Calculated properties

Within r²SCAN, a dilute F solute in AlNb₄C₃ MAX phase is found to have a ΔH_sol(F on C site) of -2.75 eV, a C-site substitutional solution enthalpy of F at solute saturation of 2.24 eV and a relaxation volume of F on the C site of 4.4 Å³.

Within r²SCAN, a dilute F solute in zirconium aluminum carbide (Zr₄AlC₃) (space group P6₃/mmc, #194) is found to have a ΔH_sol(F on C site) of -3.89 eV, a C-site substitutional solution enthalpy of F at solute saturation of 1.08 eV and a relaxation volume of F on the C site of 0.1 Å³.

Within r²SCAN, a dilute F solute in tantalum vanadium carbide (TaV₂C) (space group Cmcm, #63) is found to have a ΔH_sol(F on C site) of -0.21 eV, a C-site substitutional solution enthalpy of F at solute saturation of 4.31 eV and a relaxation volume of F on the C site of 4.0 Å³.

Within r²SCAN, a dilute F solute in zirconium gallium carbide (Zr₂GaC) (space group P6₃/mmc, #194) is found to have a ΔH_sol(F on C site) of -2.96 eV, a C-site substitutional solution enthalpy of F at solute saturation of 1.99 eV and a relaxation volume of F on the C site of -1.8 Å³.